Compound  Space group  System  Functional  Remark  Result
one adsorbed Pt atom on an Cu(100) substrate  -  -  r2SCAN+rVV10  -  energy change on exchange with a surface atom -0.555 eV
4H-silicon carbide  -  W_Si, 4H polytype, charge -1, spin 3/2, on the hexagonal site of Si, about C3v symmetry, nucleus: Si with 4 C at 1.85 to 1.90 Å, 3.05 Å from the atom with the most spin, mean of 3 alike  PBEsol on HSE06 geometries  a mean over unlike nuclei or directions  net spin on the atom (in its Voronoi cell) 0.072 electrons
bare W(110)  -  reaction Mo(NtBu)2(NMe2)2 → Mo(NtBu)(NMe2)2* + NtBu* (Mo(NtBu)2(NMe2)2 = bis(tert-butylimido)bis(dimethylamido)molybdenum), 1.48 nm² cell  RPBE//r2SCAN+rVV10  r2SCAN+rVV10 missed its lab check on barriers; other bonds change too; the saddle covers only part of the step  activation barrier (from the adsorbed state) -0.10 eV; transition-state energy (relative to the separated reactants) -0.64 eV
alpha-AlF3 (01-12), 5-fold coordinated site  -  ligand transfer F* + SnCl4 → Cl* + SnFCl3, which hands Cl to a top Al atom (originally bonded to 5 F), periodic surface cell, 1.92 nm² in area  r2SCAN+rVV10  the ligand ends on another atom  zero-point correction to the reaction energy (from the separated reactants to the separated products) -0.01 eV
H2/Ru(10-15)  -  -  RPBE//rev-vdW-DF2  the same calculation in rev-vdW-DF2 missed its lab check  adsorption energy (negative if bound) -0.41 eV
ZnO, layered hexagonal, buckling suppressed by constraint, Ca dopant on 50% of cation sites  -  relaxed lattice parameters and positions (zero stress), one Zn24Ca24O48 SQS, no configurational averaging  PBEsol  the same calculation in HSE06 missed its lab check  calculated band gap (counting any defect levels) 1.84 eV
WC-type WC (11-20) twin boundary  -  -  r2SCAN  not checked against measurements  work of separation to the crystal's plain, relaxed faces 5.26 J/m²; work of cleaving the perfect crystal on the boundary's planes 8.05 J/m²
wz-Al0.75Sc0.25N with Hf and compensating vacancies on 6.25% and 2.08% of the cation lattice sites, respectively  -  (0001)-oriented film at -3% biaxial strain, single Al32Sc12Hf3N48 special quasirandom structure  LDA  the same calculation in r2SCAN+rVV10 missed its lab check  optical permittivity perpendicular to c 5.38; optical permittivity along c 5.69
gas-phase dissociative ionization e⁻ + WO2(OMe)2 → WO2(OMe)⁺ + OCH3 + 2 e⁻  -  -  B2GP-PLYP-D3(BJ)//ωB97X-D3(BJ)  not checked against measurements  thermochemical threshold energy at 0 K 13.24 eV
gas-phase dissociation Hf(NMe2)2(OiPr) → Hf(NMe2)(OiPr) + NMe2  -  -  ωB97M-V//ωB97X-D3(BJ)  not checked against measurements  bond dissociation energy at 0 K 3.64 eV
wurtzite aluminum nitride  -  Ca_Al, net magnetization 2 μB (q = +1), 1 μB (q = 0)  DD-r2SCAN  -  transition level above valence band (+1/0) 1.00 eV; transition level below conduction band (+1/0) 5.65 eV
nickel monoaluminide  Pm-3m  Co_Ni  optB86b-vdW on r2SCAN geometries  not checked against measurements  solution energy (against bulk Co and bulk Ni) 0.21 eV